Computed values

compound, symmetry, case, method, remark, N 1s core-level binding energy shift relative to substitutional N on the O site in charge state -1 [eV]
α-quartz SiO2, P3221, "C on Si's site next to N on O's site, charge -1, atom: N with 1 C at 1.32 Å and 1 Si at 1.63 Å, part of the defect", HSE06 ΔSCF on r2SCAN geometries, such values missed their lab check, 0.80